AuTl3Bi [P42/mnm]
functional: r2SCAN meta-GGA
ρ: 11.58 g/cc
energy relative to competing phases: 14 meV atom⁻¹
cohesive energy: 2.42 eV atom⁻¹
DOS at E_F: 0.36 per eV per atom

Zr6Tc5Au (01-13) [P-3m1]
functional: r2SCAN meta-GGA
electron work function: 4.10 eV

Re3Os13 [Amm2]
functional: r2SCAN meta-GGA
magnetic moment per atom: 0.00 μ_B/atom

TiO [P-62m]
functional: DFT (PBEsol)
electrical resistivity of a square nanowire 8 nm wide at 300 K: 56.1 μΩ cm

SrIr4Ge2 [P42/mnm]
functional: r2SCAN meta-GGA
average volume per atom: 17.0 A^3/atom

K3V3O8 [P-3m1]
functional: r2SCAN+U with the gap of HSE06, with independent particles
film extinction coefficient at 248 nm: 0.30
film refractive index at 248 nm: 2.26

Cu2CdSiTeS3 [Pmn21]
functional: DD-r2SCANH with spin-orbit coupling
calculated band-gap energy: 1.81 eV

Sr2BiScO6 [P21/c]
functional: strained cells' stresses (r2SCAN+rVV10)
longitudinal elastic constant c_l (input to AMSET): 250 GPa

Ni2AlGe3 [C2221]
functional: DFT (PBEsol)
average volume per atom: 14.2 A^3/atom

ThCo2Ga3 [P6/mmm], double counting: fixed, kelvin: 600, wavelength: 633
functional: r2SCAN+DMFT at 600 K with a fixed double counting
E_g from paramagnetic DMFT optics: 0.0 eV
DMFT-calculated reflectivity R at λ = 633 nm: 53 %
optical absorption coefficient α at λ = 633 nm (DMFT): 61.3 per μm
conductivity spectral weight from 0 to 0.5 eV in DMFT, normalised to its band-theory value: 92 %
solar absorptivity of the planar metal surface from dynamical mean-field theory: 43 %
visible light transmittance of a 10 nm metal film (DMFT): 27 %

Ag2In2SiSe6 [Cc]
functional: AMSET without the carriers' screening of phonons (r2SCAN's bands fitted to HSE06's, with spin-orbit coupling)
electron mobility at 600 K (AMSET): 79 cm²/Vs
n-type PF_max at 600 K calculated with AMSET: 3.9 μW/(cm K²)
S (AMSET, n_e = 10¹⁹ cm⁻³, T = 600 K): -186 μV/K
peak dimensionless figure of merit for electron carriers at 600 K with an assumed phonon thermal conductivity κ_ph: 0.20
AMSET-calculated n-type mobility at 600 K along the axis with the second-highest mobility: 77 cm²/Vs
Fröhlich scattering rate for electrons in the pristine material at 600 K: 108.9 per ps

CaCu5 [P6/mmm]
functional: r2SCAN meta-GGA
ρ: 6.73 g/cc
energy relative to competing phases: -31 meV atom⁻¹
cohesive energy: 3.71 eV atom⁻¹
DOS at E_F: 0.38 per eV per atom